[RPBE on r2SCAN geometries] scandium trialuminide (Al3Sc) [Pm-3m], solute Zr atoms, chemical-potential range limited by precipitation of the pure elements or by vacancies forming spontaneously, without other compounds as competing phases (remark: the same calculation in r2SCAN missed its lab check; this route is in doubt): equilibrium activation energy of diffusion by Al vacancies, from its most stable site (Al-rich) = 5.16 eV, equilibrium activation energy of diffusion by Al vacancies, from its most stable site (Sc-rich) = 2.25 eV